Computed values

[SOGGA] (110)-oriented monoclinic Mg8Pt2Ni surface (space group C2/m, No. 12), 8.5 Å thick: WF = 3.53 eV
[r2SCAN+D3(BJ)] trigonal ordered Sn0.75Ge0.25S0.25Se1.75 (space group P3m1, No. 156), neutral S_Sn (site 3 of 3), 48-atom supercell: average outward movement of the atoms coordinating the defect site = -0.087 Å, max. displacement of host atoms = 0.089 Å
[BEEF-vdW] orthorhombic SrMg2Pd (space group Cmcm, No. 63), neutral H_i, vs. pure elements, 32 atoms/cell (remark: doubtful: it includes the strain energy of another functional's geometry): E_f = -0.27 eV
[DFT (PBEsol)] rhombohedral InB4N4P (space group R3m, No. 160), neutral V_P, 40-atom supercell: average DOS within approximately ±0.4 eV of the Fermi level = 0.160 states/eV per atom